FeRh4Ir (space group P4/mmm)
functional: r2SCAN
majority-minus-minority spin polarisation of the current: 0.0 %
lowest plasma frequency ω_p along any direction: 3.27 eV
largest principal plasma frequency: 6.13 eV
ρ_0λ: 7.4 10⁻¹⁶ Ω m²
ρ_0λ along the optimal transport axis: 5.8 10⁻¹⁶ Ω m²
resistivity × electron MFP, worst axis: 15.9 10⁻¹⁶ Ω m²

orthorhombic Hf₃SrRa₂O₉ (space group Fmmm)
functional: r2SCAN
formation energy: -3.58 eV per atom

rhombohedral Hf₂CaS₄ (space group R3̄m)
functional: r2SCAN+rVV10
majority-minus-minority spin polarisation of the current: 0.0 %
rms group velocity of electrons at the Fermi energy: 5.33 10⁵ m/s
lowest plasma frequency ω_p along any direction: 0.84 eV
ρ_0λ: 16.7 10⁻¹⁶ Ω m²
ρ_0λ along the optimal transport axis: 11.3 10⁻¹⁶ Ω m²
resistivity × electron MFP, worst axis: 386.8 10⁻¹⁶ Ω m²

Cs2PaCl6 (space group Fm-3m)
functional: HSE06
calculated smallest direct gap: 3.41 eV

AgP2 (space group P21/c)
functional: HSE06
magnetic moment per atom: 0.00 Bohr magnetons per atom

tetragonal AlAg₂TlSe₄ (space group I4̄)
functional: r2SCAN+rVV10
formation energy: -0.46 eV per atom

LaTc2Si2 (space group I4/mmm)
functional: r2SCAN
D_calc: 7.04 g/cm3
E_hull (compound itself excluded from the hull): 10 meV atom⁻¹
energy of cohesion: 5.79 eV per atom
D(E_F): 0.65 per eV per atom

leiteite ZnAs₂O₄
functional: r2SCAN
magnetic moment per atom: 0.00 Bohr magnetons per atom

orthorhombic ThTe₃ (space group Cmcm)
functional: r2SCAN+rVV10, for the best-conducting or the mean polarisation
remark: above a zero of ε1 at 1.97 eV that is too damped to count
E_pl of the lowest plasmon mode (best-conducting or average polarization): 16.20 eV

MoTeO6 (space group Pc)
functional: r2SCAN
D_calc: 5.49 g/cm3
E_hull (compound itself excluded from the hull): 14 meV atom⁻¹
energy of cohesion: 4.60 eV per atom

trigonal Al₅Si₅C₆N₄ (space group P3m1)
functional: a learned potential, at 300 K with vibrations, on a structure that the potential relaxed and DFT didn't
volume at 300 K from a machine-learned potential including vibrational effects: 10.58 Å³/atom

MgZrN2 (space group R-3m)
functional: r2SCAN
optical dielectric constant: 7.69
lowest optical phonon frequency at Γ: 164 1/cm
ω_max(Γ) with LO–TO splitting: 676 1/cm

orthorhombic InScS₂Cl₂ (space group Pmmn)
functional: r2SCAN
splitting between the top two valence bands at the VBM: 0.26 eV
minimum VB1–VB2 splitting over states near the VBM: 0.23 eV
mean in-plane effective mass of holes m_h*: 0.59 m₀

trigonal SnMg₂As₂ (space group P3̄m1)
functional: HSE06
calculated smallest direct gap: 0.37 eV
D_calc: 4.44 g/cm3
E_hull (compound itself excluded from the hull): 100 meV atom⁻¹

trigonal ZrNiLiN₂ (space group P3m1)
functional: r2SCAN
average volume per atom: 10.2 Å³/atom

trigonal AcLaCs₂O₄ (space group P3̄m1)
functional: r2SCAN
D_calc: 6.57 g/cm3
E_hull (compound itself excluded from the hull): 7 meV atom⁻¹
energy of cohesion: 5.28 eV per atom

hexagonal AlCu₄₂Ni₈Pa₁₄ (space group P6̄)
functional: r2SCAN
ρ_0λ: 58.4 10⁻¹⁶ Ω m²
ρ_0λ along the optimal transport axis: 49.5 10⁻¹⁶ Ω m²
resistivity × electron MFP, worst axis: 64.2 10⁻¹⁶ Ω m²

LiCa2Pt (space group Fm-3m)
functional: r2SCAN
magnetic moment per atom: 0.00 Bohr magnetons per atom

trigonal SbAsTe₂I₂ (space group P3m1)
functional: r2SCAN
optical dielectric constant: 14.57

triclinic Nd₂W₂O₁₃Te₂ (space group P1̄)
functional: r2SCAN
remark: 4f moments left out
magnetic moment per atom: 0.00 Bohr magnetons per atom

hexagonal MnLiSb (space group P6₃mc)
functional: r2SCAN+rVV10, averaged at 300 K
mean hole effective mass m_h*: 1.19 m₀

CaAuZnP2 (space group P3m1)
functional: PBEsol
magnetic moment per atom: 0.00 Bohr magnetons per atom

orthorhombic Sn₂Rb₃F₇ (space group Fmm2)
functional: r2SCAN, of the electrons alone, at long wavelengths
refractive index n: 1.547
Δn: 0.012

tetragonal AuRb₄Cl₃ (space group P4/mmm)
functional: the Bethe-Salpeter equation (on r2SCAN's bands)
BSE-calculated electron–hole binding energy of the lowest-lying spin-singlet exciton: 1.009 eV
first bright exciton energy above S_1: 0.000 meV
total oscillator strength f_tot of the first bright exciton: 2.05 per nm³
oscillator strength of the first bright exciton along its strongest polarization direction: 6.1 per nm³
singlet–triplet exchange splitting of the lowest exciton: 605.1 meV

orthorhombic HgRaTeS (space group Cmc2₁)
functional: G₀W₀@r2SCAN (with r2SCAN's spin-orbit coupling added)
calculated min. direct gap (G0W0, incl. SOC): 1.64 eV
calculated direct QP gap minus fundamental QP gap (G_0W_0, SOC included): 0.00 eV

monoclinic K₃Sb₂ (space group C2/m)
functional: r2SCAN+rVV10
D_calc: 2.88 g/cm3
E_hull (compound itself excluded from the hull): 38 meV atom⁻¹
energy of cohesion: 2.20 eV per atom
D(E_F): 0.10 per eV per atom

tetragonal Ru₄LaCaSi₄ (space group P4/mmm)
functional: PBEsol, at 300 K with vibrations
mean atomic volume at T = 300 K from the PBEsol functional with lattice vibrations: 17.14 Å³/atom

tetragonal CuCoNb₄ (space group P4/mcc)
functional: r2SCAN
average volume per atom: 15.8 Å³/atom

double perovskite ReSr₂LiO₆ (space group I4/m)
functional: r2SCAN with independent particles and HSE06's gap, where absorption reaches 1 per μm
photon energy at which the absorption coefficient reaches 1 μm⁻¹: 3.64 eV

trigonal SnCl₃ (space group P312)
functional: r2SCAN
average volume per atom: 33.0 Å³/atom

orthorhombic K₂SiAs₂ (space group Ibam)
functional: r2SCAN
average volume per atom: 29.6 Å³/atom

orthorhombic TaTl₅O₅ (space group Cmc2₁)
functional: r2SCAN, averaged at 300 K
mean hole effective mass m_h*: 1.26 m₀